Simulation summary

[DFT-r2SCAN] BaCo2Ge2 [I4/mmm]: magnetic moment per atom = 0.0 μB per atom